Calculated properties

Al2GaPAs2 (Imm2), (100) surface, 9.9 Å film by HSE06@PBE -> electron affinity 4.27 eV
Pt1 S4 Sn1, sheet by SCAN -> electron affinity 4.78 eV
2H-Ge, (11-20)-oriented surface, H-capped slab of thickness 8.0 Å by LDA -> electron affinity 3.26 eV
CrOCl (Pmmn), sheet, 1 layer by rev-vdW-DF2 -> electron affinity 5.15 eV
Al2 As1 P1 (Pmc21), (010)-oriented surface, 20.4 Å slab by HSE06@PBE -> electron affinity 3.70 eV
CsKTe3 (Cmc21), (110) surface, 13.9 Å film by GGA-PBE -> electron affinity 3.63 eV
Cu1 K1 S2 (Cmcm), (100)-oriented surface, 8.1 Å slab by GGA-PBEsol -> electron affinity 4.41 eV
Ge1 Si2 (P3m1), (11-20)-oriented surface, H-capped slab of thickness 5.9 Å by GGA-PBE -> electron affinity 3.26 eV